First-principles data

DFT-LDA predicts that Cd_Ge (next to 6 Pd and 3 Ti) in PdTiGe in P-62m, no. 189 (sublattice concentration 1/9) (remark: doubtful: it includes the strain energy of another functional's geometry) has a substitutional energy of 1.93 eV.